Calculated properties

With HSE06, we obtain for Fe3Ni2 [C2/m] (remark: without LO-TO splitting) a highest phonon wavenumber at q = 0 (without LO–TO splitting) of 272 cm-1.

Calculations on monoclinic CoCu5 [#12] with PBEsol yield a mean atomic volume of 11 Å^3/atom.

With r2SCAN, we obtain for rhombohedral In5Al2P4As3 [#160] (remark: without LO-TO splitting) a highest phonon wavenumber at q = 0 (without LO–TO splitting) of 436 cm-1.

With MACE-MPA-0 (machine-learned potential), we obtain for trigonal SrAu2AgZn2 [#164] a lowest zone-center optical phonon frequency (negative if imaginary) of 49.44 cm-1.